Computed values

amorphous InGaZnO4, O atom (bonded to 3 In and 1 Ga; 3.55 Å from the defect) at an O vacancy holding one H (charge +1; as H on metal; the missing O was bonded to 3 In and 1 Ga; nearest metals Ga at 1.9 Å, In at 2.2 Å, In at 2.4 Å, In at 2.6 Å and Ga at 3.6 Å) by DFT (r2SCAN) (remark: such values missed their lab check; a learned potential made the glass) → ¹⁷O QCC (C_Q) -2.05 MHz, asymmetry parameter of the nuclear quadrupole interaction 0.84
amorphous In-Ga-Zn-O (In:Ga:Zn = 2:1:1), O atom (bonded to 1 In, 1 Ga and 2 Zn at 1.92 to 2.11 Å), defect-free, melt-quenched sample 1 by DFT (r2SCAN) (remark: such values missed their lab check; a learned potential made the glass) → ¹⁷O QCC (C_Q) 2.88 MHz, asymmetry parameter of the nuclear quadrupole interaction 0.64
amorphous In-Ga-Zn-O (In:Ga:Zn = 3:1:1), O atom (bonded to 4 In and 1 Zn; 3.76 Å from the defect) at interstitial H (charge -1; as a hydroxyl; nearest metals Zn at 2.3 Å, Zn at 2.4 Å, Ga at 2.5 Å, Ga at 2.6 Å and In at 2.6 Å) by LAK on r²SCAN geometries (remark: such values missed their lab check; a learned potential made the glass; it may ionize in a larger cell; metals trap two of the electrons, and in HSE06 such forms are almost never as stable as charge +1) → ¹⁷O QCC (C_Q) -2.45 MHz
a-InGaO (In:Ga = 1:5), O atom (bonded to 1 In and 2 Ga at 1.83 to 2.18 Å), defect-free, melt-quenched sample 2 by LAK on r²SCAN geometries (remark: such values missed their lab check; a learned potential made the glass) → ¹⁷O QCC (C_Q) 5.82 MHz
amorphous In-Ga-Zn oxide (In:Ga:Zn = 5:1:6), O atom (bonded to 1 In and 3 Zn; 3.07 Å from the defect) at interstitial H (charge +1; as a hydroxyl; nearest metals Zn at 2.2 Å, Zn at 2.5 Å, In at 2.6 Å, In at 2.7 Å and Ga at 2.9 Å) by DFT (r2SCAN) (remark: such values missed their lab check; a learned potential made the glass) → ¹⁷O QCC (C_Q) 3.41 MHz, asymmetry parameter of the nuclear quadrupole interaction 0.36
a-InZnO (In:Zn = 1:3), O atom (bonded to 1 In and 3 Zn; 3.63 Å from the defect) at interstitial H (charge -1; as H on metal; nearest metals Zn at 1.6 Å, Zn at 1.9 Å, In at 2.7 Å, Zn at 2.9 Å and Zn at 2.9 Å) by LAK on r²SCAN geometries (remark: such values missed their lab check; a learned potential made the glass; usually not the lowest form at this charge; includes a lasting rearrangement of the glass) → ¹⁷O QCC (C_Q) 3.35 MHz
a-InGaO (In:Ga = 2:1), O atom (bonded to 2 In and 1 Ga at 1.81 to 2.20 Å), defect-free, melt-quenched sample 2 by r²SCAN with semicore states (remark: such values missed their lab check; a learned potential made the glass) → ¹⁷O QCC (C_Q) -3.86 MHz
amorphous In-Ga-Zn oxide (In:Ga:Zn = 2:3:1), O atom (bonded to 2 Ga and 1 Zn; 3.96 Å from the defect) at an O vacancy (charge 0; the missing O was bonded to 2 In and 1 Ga; nearest metals In at 2.2 Å, In at 2.3 Å, Ga at 2.9 Å, In at 3.0 Å and Zn at 3.4 Å) by HSE06 on r²SCAN geometries (remark: such values missed their lab check; a learned potential made the glass; it may ionize in a larger cell) → ¹⁷O QCC (C_Q) 6.40 MHz